Calculated properties

Within ωB97X-D3(BJ), the post-reaction complex for the gas-phase ligand metathesis MoOF$_4$ + SiH(CH$_3$)$_3$ → MoH(O)F$_3$ + SiF(CH$_3$)$_3$ (singlet state) is found to have a separation of the silicon and fluorine atoms between which the reaction forms a bond of 1.66 Å and a Mayer bond order of the new Si–F bond made by the reaction of 0.85.
Within ωB97X-D3(BJ), gaseous SiF(OSiH3)⁻ (doublet, anion of: fluoro(siloxo)silicon) is found to have a r(Si-F) (center to ligand) of 1.703 Å, a r(Si-O) (center to ligand) of 1.741 Å and a F-Si-O angle (at the central atom) of 95 degrees.
the first transition state in the aqueous cleavage of the Si-F bond of Si(OSiH3)3-F (a cluster model of fluorinated SiO2) by NH3 (3 further explicit waters, etchant at 1 mol/L, associative path; at this point: Si-N forms) was studied in B3LYP-D4/C-PCM, where its silicon–fluorine separation along the bond to the leaving group equals 1.661 Å, its modulus of the imaginary frequency ω$_i$ equals 176 cm^-1, its silicon–nitrogen separation along the forming bond equals 2.504 Å and its angle between the incoming and leaving groups at the reaction center equals 177 deg.
Within ωB97X-D3(BJ), gaseous SiF2(SH)⁻ (singlet, anion of: difluoro(sulfanyl)silicon) is found to have a r(Si-F) (center to ligand) of 1.670 Å, a Si–S distance of 2.295 Å, a F–Si–F angle of 96 deg and a bond angle ∠(F–Si–S) of 97 deg.